First-principles data

crystal; space group; case; functional; remark; total magnetic moment per atom [Bohr magnetons per atom]
PuGe3; Pm-3m; (111) surface, 9.7 Å film; DFT (PBEsol); not the ground state; 1.31
RbNdO2; R-3m; -; PBEsol+SOC; -; 0.74
Mn2Pd3(101) slab; I4/mmm; film 9.0 angstroms in thickness; r²SCAN+rVV10; not the ground state; 1.91
BaEuCu2Ga4; Amm2; -; PBEsol+U+SOC; -; 0.89
Yb2GdIn3; P-3m1; -; DFT (LDA); -; 1.19
Ruddlesden-Popper Sr3Fe2O6(101) slab; -; film 11.2 angstroms in thickness; hybrid DFT (HSE06); not the ground state; 0.91
CrMnCoSi(110) slab; F-43m; film 4.0 angstroms in thickness; DFT (r2SCAN); -; 2.22
Co2Fe; I4/mcm; (101) surface, 8.6 Å film; TASK; -; 2.25